First-principles data

Ruddlesden-Popper Sr3Zr2O7, (001) film at -2% biaxial strain, space group Cmc21, the ideal Ruddlesden-Popper cell's axes a ≤ b
functional: DFT (PBEsol)
remark: the same calculation in PBEsol on the r2SCAN+rVV10 structure missed its lab check
optical permittivity along a: 4.41
optical permittivity along b: 4.41
optical permittivity along c: 4.36

perovskite CaTiO3 with 5 Hf for Ti in 8 formula units, one quasi-random cell, stress-free, space group P1, pseudocubic axes a ≤ b ≤ c
functional: DFT (LDA)
remark: the same calculation in PBEsol on the r2SCAN+rVV10 structure missed its lab check
optical permittivity along a: 4.92
optical permittivity along b: 5.04
optical permittivity along c: 4.96

perovskite-phase SrTiO$_{3}$ with Ca occupying 4 of the Sr sites in 8 formula units, one quasi-random cell, (111) film at 0% biaxial strain, space group P1, pseudocubic axes a ≤ b ≤ c
functional: DFT (PBEsol)
remark: the same calculation in PBEsol on the r2SCAN+rVV10 structure missed its lab check
optical permittivity along a: 6.08
optical permittivity along b: 6.02
optical permittivity along c: 5.57

8-formula-unit anatase TiO$_{2}$ cell containing 2 Al_Ti and 1 oxygen vacancy (V_O), lowest arrangement found, stress-free, space group P-1, the ideal anatase cell's axes a ≤ b
functional: DFT (LDA)
remark: the same calculation in PBEsol on the r2SCAN+rVV10 structure missed its lab check; the anatase cell is partly reconstructed; a lower form of the anatase cell exists; its symmetry isn't settled
optical permittivity along a: 5.54
optical permittivity along b: 5.61
optical permittivity along c: 5.64

rutile-structured TiO$_{2}$ with Ti-site Sn substitution (1 in 8 f.u.), (110) film at 0% biaxial strain, space group C2/m, the ideal rutile cell's axes a ≤ b
functional: PBEsol on r2SCAN+rVV10 geometries
remark: this method missed its lab check
optical permittivity along a: 6.80
optical permittivity along b: 6.80
optical permittivity along c: 8.07

perovskite SrTiO3 with 1 La for Sr and 1 Al for Ti in 4 formula units, lowest arrangement found, (110) film at 0% biaxial strain, space group P1, pseudocubic axes a ≤ b
functional: DFT (LDA)
remark: the same calculation in PBEsol on the r2SCAN+rVV10 structure missed its lab check; for one orientation of the dopants
optical permittivity along a: 5.62
optical permittivity along b: 5.75
optical permittivity along c: 5.72

anatase TiO$_{2}$ supercell of 8 formula units with 2 Y substituting for Ti and 2 F for O, lowest arrangement found, stress-free, space group P-1, the ideal anatase cell's axes a ≤ b
functional: DFT (LDA)
remark: the same calculation in PBEsol on the r2SCAN+rVV10 structure missed its lab check; the anatase cell is partly reconstructed
optical permittivity along a: 5.17
optical permittivity along b: 5.69
optical permittivity along c: 5.46

Be-doped rock-salt MgO (4 Be replacing Mg in 16 formula units), one quasi-random cell, (001) film clamped to the lattice of VN, space group P1, pseudocubic axes a ≤ b
functional: PBEsol on r2SCAN+rVV10 geometries
remark: this method missed its lab check
optical permittivity along a: 3.15
optical permittivity along b: 3.16
optical permittivity along c: 3.18

perovskite modification of SrTiO$_{3}$, (110) film clamped to the lattice of BaSnO3, space group Cc, pseudocubic axes a ≤ b
functional: PBEsol on r2SCAN+rVV10 geometries
remark: this method missed its lab check
optical permittivity along a: 5.46
optical permittivity along b: 5.46
optical permittivity along c: 5.09

Sr$_{5}$Ti$_{4}$O$_{13}$ member of the Ruddlesden-Popper homologous series, (001) film at -0.5% biaxial strain, space group Ccce, the ideal Ruddlesden-Popper cell's axes a ≤ b
functional: DFT (LDA)
remark: the same calculation in PBEsol on the r2SCAN+rVV10 structure missed its lab check
optical permittivity along a: 5.90
optical permittivity along b: 5.90
optical permittivity along c: 5.68

superlattice of alternating (111) layers of perovskite SrTiO$_{3}$ and SrZrO$_{3}$, 1 and 3 cation planes in turn, stress-free, space group P21/c, pseudocubic axes a ≤ b ≤ c
functional: DFT (PBEsol)
remark: the same calculation in PBEsol on the r2SCAN+rVV10 structure missed its lab check
optical permittivity along a: 5.01
optical permittivity along b: 5.01
optical permittivity along c: 5.01

Al-substituted rutile TiO$_{2}$ (16-f.u. supercell, 4 Al_Ti, 2 oxygen vacancies), lowest arrangement found, stress-free, space group C2/m, the ideal rutile cell's axes a ≤ b
functional: PBEsol on r2SCAN+rVV10 geometries
remark: this method missed its lab check
optical permittivity along a: 5.18
optical permittivity along b: 5.13
optical permittivity along c: 6.44